optB88-vdW run on SbAlF₆ (space group R3̄, rhombohedral) (remark: doubtful: it includes the strain energy of another functional's geometry) finished: energy of formation = -3.08 eV per atom
PET-OMAD-S (machine-learned potential) run on Pt₂CuAl (space group Fm3̄m, cubic) finished: energy of formation = -0.67 eV per atom
DFT-LDA run on MgZn₃S₃Te (space group P3m1, trigonal) finished: energy of formation = -0.77 eV per atom
HSE06 hybrid DFT run on YCuTe₂ (space group P3̄m1, trigonal) finished: energy of formation = -1.06 eV per atom
DFT (PBEsol) run on InBPSb (space group R3m) finished: energy of formation = 0.24 eV per atom
DFT-LDA run on MgAu₂S₄ (space group I4₁/a, tetragonal) (remark: doubtful: it includes the strain energy of another functional's geometry) finished: energy of formation = -0.53 eV per atom
HSE06 hybrid DFT run on Na₂ZnSiTe₄ (space group I4̄, tetragonal) finished: energy of formation = -0.61 eV per atom
BEEF-vdW run on Pb₂Se₃S (space group Fmm2, orthorhombic) finished: energy of formation = -0.36 eV per atom
RPA@r2SCAN run on CaBePH (space group P3m1, trigonal) finished: energy of formation = -0.87 eV per atom
r2SCAN meta-GGA run on In₂Al₃P₂Sb₃ (space group R3m, rhombohedral) finished: energy of formation = -0.30 eV per atom
DFT (PBEsol) run on Cd2ZnSeTe2 (space group C222) finished: energy of formation = -0.35 eV per atom
HSE06 hybrid DFT run on HfTiAu₂ (space group P4mm, tetragonal) (remark: doubtful: it includes the strain energy of another functional's geometry) finished: energy of formation = -0.49 eV per atom
r2SCAN meta-GGA run on NaCaAsO₄ (space group I4̄, tetragonal) finished: energy of formation = -2.12 eV per atom
r2SCAN meta-GGA run on Ag4I3Cl (space group Pm-3m) finished: energy of formation = -0.42 eV per atom
DFT (PBEsol) run on Ca₄O₃F₂ (space group C2/m, monoclinic) finished: energy of formation = -3.28 eV per atom
rSCAN run on Ti₂Si (space group Immm, orthorhombic) (remark: doubtful: it includes the strain energy of another functional's geometry) finished: energy of formation = -0.53 eV per atom
r2SCAN+SOC run on In₂GaBP₃Sb (space group Amm2, orthorhombic) finished: energy of formation = -0.15 eV per atom
r2SCAN meta-GGA run on Ba₄Pt₂ZnCuSb₄ (space group Imm2, orthorhombic) finished: energy of formation = -1.00 eV per atom
rVV10 run on Sb2Se3 (space group P-3m1) finished: energy of formation = -0.25 eV per atom [measured: Sb2Se3 (Pnma): formation enthalpy = -0.26678 eV/atom (298.15 K)]
DFT (PBEsol) run on CsYSTe (space group R3m) finished: energy of formation = -1.63 eV per atom
RPA@r2SCAN run on TiHfSSe₃ (space group P3m1, trigonal) finished: energy of formation = -1.42 eV per atom
HSE06 hybrid DFT run on TaHfV2N4 (space group Pmm2) finished: energy of formation = -1.24 eV per atom
vdW-DF3-opt1 run on Cd3S2Te (space group R3m) finished: energy of formation = -0.54 eV per atom
MACE-MPA-0 (machine-learned potential) run on LiCu₆Ge (space group P6̄m2, hexagonal) finished: energy of formation = -0.03 eV per atom
DFT (PBEsol) run on YPdZnGe₂ (space group I4̄m2, tetragonal) finished: energy of formation = -0.70 eV per atom
MS-PBEl run on Cu₃TiS₂Te₂ (space group Cmm2, orthorhombic) (remark: doubtful: it includes the strain energy of another functional's geometry) finished: energy of formation = -0.46 eV per atom
r2SCAN+rVV10 run on Au₂AgNiIn₂ (space group P4̄m2, tetragonal) finished: energy of formation = 0.02 eV per atom
r2SCAN+rVV10 run on KNaPb2Br6 (space group R3) finished: energy of formation = -1.55 eV per atom
DFT (PBEsol) run on palladium monogermanide (space group P4/nmm, tetragonal) finished: energy of formation = -0.46 eV per atom
PET-OMAD-S (machine-learned potential) run on CdIn₅ (space group P4/mmm, tetragonal) finished: energy of formation = 0.01 eV per atom
r2SCAN+rVV10 run on Zn₄TeS₃ (space group Pm, monoclinic) finished: energy of formation = -0.79 eV per atom
DFT (PBEsol) run on Ti₄AuCu (space group P4/mmm, tetragonal) finished: energy of formation = -0.25 eV per atom